In-Ga-Zn oxide (amorphous, 1:4:1 metal atomic ratio), O atom (bonded to 1 In, 2 Ga and 1 Zn; 2.88 Å from the defect) at an O vacancy (charge +2; the missing O was bonded to 1 In, 1 Ga and 1 Zn; nearest metals Zn at 2.2 Å, In at 2.4 Å, Ga at 2.7 Å, Ga at 3.2 Å and Ga at 3.8 Å)
functional: LAK on r²SCAN geometries
remark: such values missed their lab check; a learned potential made the glass
C_Q(¹⁷O): 3.31 MHz

amorphous ternary oxide containing gallium and zinc in a mole ratio of 5 to 1, O atom (bonded to 2 Ga and 1 Zn; 3.25 Å from the defect) at interstitial H (charge -1; as a hydroxyl; nearest metals Ga at 2.3 Å, Ga at 2.4 Å, Ga at 2.4 Å, Zn at 2.7 Å and Ga at 3.1 Å)
functional: LAK on r²SCAN geometries
remark: such values missed their lab check; a learned potential made the glass; metals trap two of the electrons; includes a lasting rearrangement of the glass
C_Q(¹⁷O): 5.10 MHz

amorphous In-Zn oxide (In:Zn = 2:1), O atom (bonded to 2 In and 2 Zn; 2.84 Å from the defect) at an O vacancy holding two H (charge 0; as two H on metals; the missing O was bonded to 1 In and 2 Zn; nearest metals Zn at 2.0 Å, In at 2.1 Å, Zn at 2.3 Å, In at 3.4 Å and In at 3.4 Å)
functional: r2SCAN
remark: such values missed their lab check; a learned potential made the glass
C_Q(¹⁷O): -2.13 MHz
quadrupolar asymmetry parameter η_Q: 0.72

In-Ga-Zn oxide (amorphous, 3:2:1 metal atomic ratio), O atom (neighbours Ga at 1.91 Å (which has 5 O), In at 2.19 Å (6 O), In at 2.20 Å (5 O), In at 2.23 Å (5 O); 2.5 Å from the defect) at interstitial H (charge -1; as H on metal; nearest metals In at 1.8 Å, In at 2.2 Å, Zn at 2.8 Å, In at 3.2 Å and Ga at 3.4 Å)
functional: LAK on r²SCAN geometries
remark: such values missed their lab check; a learned potential made the glass; usually not the lowest form at this charge
C_Q(¹⁷O): -1.63 MHz
quadrupolar asymmetry parameter η_Q: 0.42

amorphous ternary oxide containing indium and gallium in a mole ratio of 1 to 5, O atom (bonded to 1 In and 2 Ga; 3.82 Å from the defect) at interstitial H (charge -1; as H on metal; nearest metals Ga at 1.5 Å, Ga at 2.3 Å, Ga at 2.9 Å, Ga at 3.3 Å and In at 3.4 Å)
functional: r2SCAN
remark: such values missed their lab check; a learned potential made the glass; usually not the lowest form at this charge
C_Q(¹⁷O): 6.01 MHz
quadrupolar asymmetry parameter η_Q: 0.27

amorphous ternary oxide containing gallium and zinc in a mole ratio of 2 to 1, O atom (bonded to 1 Ga and 3 Zn; 3.72 Å from the defect) at interstitial H (charge +1; as a hydroxyl; nearest metals Ga at 2.4 Å, Ga at 2.4 Å, Ga at 2.6 Å, Ga at 2.9 Å and Ga at 2.9 Å)
functional: LAK on r²SCAN geometries
remark: such values missed their lab check; a learned potential made the glass; includes a lasting rearrangement of the glass
C_Q(¹⁷O): -1.62 MHz

amorphous ternary oxide containing indium and gallium in a mole ratio of 1 to 2, O atom (bonded to 1 In and 2 Ga at 1.82 to 2.14 Å), quenched structure 6, no defects
functional: LAK on r²SCAN geometries
remark: such values missed their lab check; a learned potential made the glass
C_Q(¹⁷O): 3.96 MHz

amorphous Ga-Zn oxide (Ga:Zn = 1:1), O atom (bonded to 2 Ga and 1 Zn; 2.50 Å from the defect) at an O vacancy holding one H (charge -1; as H on metal; the missing O was bonded to 1 Ga and 3 Zn; nearest metals Zn at 1.7 Å, Ga at 1.7 Å, Zn at 1.8 Å, Zn at 2.1 Å and Zn at 3.7 Å)
functional: HSE06 on r²SCAN geometries
remark: such values missed their lab check; a learned potential made the glass; it may ionize in a larger cell; metals trap two of the electrons
C_Q(¹⁷O): -5.58 MHz

In-Ga-Zn oxide (amorphous, 2:3:1 metal atomic ratio), O atom (bonded to 1 In and 2 Ga; 3.84 Å from the defect) at interstitial H (charge -1; as a hydroxyl; nearest metals Zn at 2.2 Å, In at 2.4 Å, In at 2.6 Å, In at 2.8 Å and Ga at 3.3 Å)
functional: r2SCAN
remark: such values missed their lab check; a learned potential made the glass; metals trap two of the electrons, and in HSE06 such forms are almost never as stable as charge +1
C_Q(¹⁷O): 5.43 MHz
quadrupolar asymmetry parameter η_Q: 0.44